optB88-vdW//rev-vdW-DF2 run on the reaction cod* + O* → cyclo[CH2CH2CHCHCH2CHCHCH]* + OH* on Ir(100), cod: 1,5-cyclooctadiene (remark: not checked against measurements) finished: reaction energy with each species adsorbed separately = -0.68 eV